First-principles data

α-cristobalite SiO₂(101) surface with 4.9 single silanol groups per nm², band of the bend of OH bonded to Al (the higher in wavenumber of 2 such; one mode per cell) at the reacting site before the step Al-O-H* + Hf(NMe2)4 → Al-O-Hf(NMe2)3* + HNMe2 (earlier: AlMe3 monomer binds at O-H and loses Me as CH4, then H2O replaces the grafted group's Me with OH, releasing CH4 (twice)), cell covering 1.6 square nanometres by r²SCAN+rVV10 (remark: less sure, as it couples to atoms that were held) -> share of the named motion in the band 60 %